Calculated properties

compound  symmetry  system  functional  remark  net μ_spin per cell [Bohr magnetons]  largest on-site spin moment [Bohr magnetons]
TiRuFeGe  F4̄3m  V_Ge⁰ defect, cell size N_atoms = 32  r2SCAN meta-GGA  doubtful  3.906  1.891